Simulation summary

An O atom (of a hydroxyl; neighbours Zn at 2.04 Å (which has 3 O), Ga at 2.06 Å (5 O), Ga at 2.20 Å (5 O); H at 0.977 Å; 0.98 Å from the defect) at interstitial H (charge -1; as a hydroxyl; nearest metals Ga at 2.2 Å, Zn at 2.4 Å, Ga at 2.4 Å, In at 2.9 Å and Ga at 3.0 Å) in amorphous form of InGaZnO4 was studied in HSE06 ΔSCF on r2SCAN geometries (remark: a learned potential made the glass; metals trap two of the electrons, and in HSE06 such forms are almost never as stable as charge +1; includes a lasting rearrangement of the glass; without the cell's charged background, about 0.2 eV higher per unit of positive charge), where its E_B(O 1s) − ⟨E_B(O 1s, defect-free film)⟩ equals 0.85 eV.
An O atom (bonded to 3 Si at 1.76 to 1.79 Å; 2.5 Å from the defect's centre; 2.3 Å into the Si from the interface) at interstitial H (charge +1; 0.9 Å into the Si from the interface) in a stack of Si4O5N2 on Si(001) was studied in PBEsol ΔSCF on HSE06 geometries (remark: atoms' shifts narrowly missed their lab check; one small model of the interface), where its defect-induced shift in the O 1s binding energy of the same atom equals 1.99 eV, its O 1s core-level shift in the initial-state approximation, with respect to the same atom in the absence of the defect equals 2.17 eV and its O 1s ΔBE, final-state part (with defect minus without, same atom) equals -0.18 eV.
Within r2SCAN ΔSCF, an O vacancy paired with a Mg dopant on a Hf site in monoclinic HfZrO4 (space group Pc, monoclinic) (polar orthorhombic phase, Hf and Zr in alternate (001) planes, charge -2, on the O site with 2 Hf at 2.13 to 2.25 Å and 2 Zr at 2.13 to 2.26 Å, atom: O with 2 Zr at 2.06 to 2.22 Å, 1 Hf at 2.21 Å and 1 Mg at 2.22 Å, 2.2 Å from the defect) (remark: such values missed their lab check) is found to have an O 1s binding energy shift with respect to the corresponding site in the pristine bulk of -0.74 eV, an O 1s core-level shift with respect to the site-averaged pristine bulk value of -0.51 eV, an O 1s BE shift due to initial-state effects, relative to the same lattice site in the pristine bulk of -0.69 eV and a core-hole screening component of the oxygen 1s XPS chemical shift vs. the same crystallographic site in the defect-free crystal of -0.05 eV.
Within PBEsol ΔSCF on r2SCAN geometries, an O self-interstitial in monoclinic HfO2 (charge 0, on the O site with 3 Hf at 2.04 to 2.14 Å, atom: O with 1 O at 1.49 Å and 3 Hf at 2.15 to 2.28 Å, bonded to the defect's own O) (remark: such values missed their lab check; less sure, as charge may have moved towards the hole) is found to have an O 1s binding energy shift with respect to the corresponding site in the pristine bulk of 2.54 eV and an O 1s core-level shift with respect to the site-averaged pristine bulk value of 2.30 eV.
Within HSE06 ΔSCF, an O atom (bonded to 3 Hf at 1.99 to 2.14 Å; 5.3 Å into the amorphous HfO2 from the interface) in a stack of amorphous HfO2/amorphous In2O3 heterostructure (remark: atoms' shifts narrowly missed their lab check; one small model of the interface; includes this model's interface dipole) is found to have a ΔE_B(O 1s) referenced to the average line position inside the a-In2O3 layer of 0.50 eV.
Within r2SCAN ΔSCF on r2SCAN+rVV10 geometries, an O atom (in C3H7Cl2HfO; bonded to C and Hf) of the adsorbed product of the step O-HfCl3* + iPrOH → O-HfCl2(OiPr)* + HCl (earlier: HfCl4 binds at O-H and loses Cl as HCl) on α-cristobalite SiO2 (101) with silanol number α_OH = 4.9 nm⁻² (single silanols) (adsorption density 0.61 nm⁻²) (remark: not checked against measurements; the product may have lower forms) is found to have a core-level O 1s binding-energy shift (relative to O bonded to H and C in gaseous iPrOH) of -1.51 eV, an initial-state part of the O 1s shift (relative to O bonded to H and C in gaseous iPrOH) of 0.58 eV and a final-state (screening) part of the O 1s shift (relative to O bonded to H and C in gaseous iPrOH) of -2.09 eV.
An O atom (bonded to 2 Si at 1.64 Å with an angle of 131°; 0.6 Å into the amorphous Si2N2O from the interface) in a stack of Si2N2O on (001) silicon was studied in PBEsol ΔSCF on HSE06 geometries (remark: atoms' shifts narrowly missed their lab check; one small model of the interface), where its ΔE_B(O 1s) referenced to the average line position inside the a-Si2N2O layer equals -0.30 eV, its O 1s BE shift due to initial-state effects, relative to the average BE inside the a-Si2N2O layer equals 0.23 eV and its screening contribution to the O 1s binding energy shift relative to the average in the amorphous Si2N2O interior equals -0.53 eV.
An O atom (bonded to H and C; donating an H bond to O) of intact adsorbed acetylacetone (enol) on bare Co(0001) slab (adsorption density 1.19 nm⁻²) was studied in RPBE ΔSCF on r2SCAN+rVV10 geometries (remark: not checked against measurements), where its core-level O 1s binding-energy shift (relative to O bonded to H and C in gaseous Hacac, after adding the adsorbate-free surface's work function) equals -1.53 eV.